Computed values

We ran SevenNet-l3i5 (machine-learned potential) on the Si3Ge2Sn (11-20) surface [P3m1, No. 156] (film thickness: 8.1 Å, termination: H) and found that its surface energy relative to the bulk and H2 molecules is 0.318 J/m².